DFT results

## LaGd2Mg3Ir2Pt (Amm2)
DFT-r2SCAN results
density of states at the Fermi energy: 0.54 per eV per atom

## MgZr3NiIr2Al2 (Amm2)
DFT-r2SCAN results
density of states at the Fermi energy: 0.57 per eV per atom

## Y2ZrZn3 (P-3m1)
DFT-r2SCAN results
density of states at the Fermi energy: 0.53 per eV per atom

## SrAu10Zn2 (Fmmm)
DFT-r2SCAN results
density of states at the Fermi energy: 0.27 per eV per atom

## Ta4MnGe (P4/mcc)
DFT-r2SCAN results
density of states at the Fermi energy: 0.67 per eV per atom

## Hf2MnGe2 (C2/m)
DFT-r2SCAN results
density of states at the Fermi energy: 0.33 per eV per atom

## Ba3Pd4Zn2 (C2/m)
DFT-r2SCAN results
density of states at the Fermi energy: 0.45 per eV per atom

## Ba2AmMoO6 (C2/m)
r2SCAN+U results
density of states at the Fermi energy: 0.033 per eV per atom

## Sr2Ir2GaSn3 (Cm)
DFT-r2SCAN results
density of states at the Fermi energy: 0.47 per eV per atom

## ScZrB24 (R-3m)
DFT-r2SCAN results
density of states at the Fermi energy: 0.089 per eV per atom

## Mn5Ru (C2/m)
DFT-r2SCAN results
density of states at the Fermi energy: 0.62 per eV per atom

## TiPd4Sn (C2/m)
DFT-r2SCAN results
density of states at the Fermi energy: 0.53 per eV per atom

## Sr2Pt4Zn3In (P-4m2)
DFT-r2SCAN results
density of states at the Fermi energy: 0.33 per eV per atom

## La5Zn2Al (I4/mcm)
DFT-r2SCAN results
density of states at the Fermi energy: 1.01 per eV per atom

## Ba6RhF (C2/m)
r2SCAN+rVV10 results
density of states at the Fermi energy: 0.68 per eV per atom

## Fr3Os2O8 (R-3m)
DFT-r2SCAN results
density of states at the Fermi energy: 0.66 per eV per atom